monoclinic hafnia, $\mathrm{Sr_{Hf}}$-$\mathrm{Nb_{Hf}}$ pair, charge -2, spin 1/2, about C1 symmetry, nucleus: Sr with 7 O at 2.29 to 2.47 Å, part of the defect, 3.31 Å from the atom with the most spin | r2SCAN on HSE06 geometries (remark: the isotropic part lacks core polarization) | isotropic ⁸⁷Sr hyperfine coupling constant: 0.14 MHz | dipolar hyperfine coupling constant T of ⁸⁷Sr (A∥ = a$_{iso}$ + 2T): -0.10 MHz
hafnon (hafnium orthosilicate), point defect $\mathrm{Cu_{Hf}}$, spin-polarized, total moment 1 μB at charge state -2 and 0 μB at charge state -3 | DD-r2SCAN (remark: such values missed their lab check) | luminescence band width at 0 K for capture of an electron by the defect with charge -2: 0.55 eV | emission linewidth at 0 K for hole capture by the -3 charge state: 0.55 eV
hexagonal gallium(III) nitride (GaN) (P6$_{3}$mc, hexagonal), Ga-site Sc at an a-type TED, Burgers vector 1/3⟨11-20⟩, line along [0001], glide plane (1-100), core structure: 8 ring, one defect per 10.4 Å of line | r²SCAN | nearest-neighbour distance of Sc in the bulk, charge state 0: 2.06 Å | Löwdin atomic charge on Sc in the bulk (q = 0): 1.21 e | bulk defect relaxation volume (q = 0): 5.7 Å3
amorphous oxide of In and Zn in the atomic ratio 2:1, O atom (bonded to 3 In; 2.91 Å from the defect) at an O vacancy holding one H (charge -1; as H on metal; the missing O was bonded to 3 In and 1 Zn; nearest metals In at 1.8 Å, In at 2.3 Å, Zn at 2.7 Å, In at 3.7 Å and In at 3.8 Å) | HSE06 on r2SCAN geometries (remark: such values missed their lab check; a learned potential made the glass; it may ionize in a larger cell; metals trap two of the electrons, and in HSE06 such forms are almost never as stable as charge +1) | C_Q (e²qQ/h) of ¹⁷O: 4.65 MHz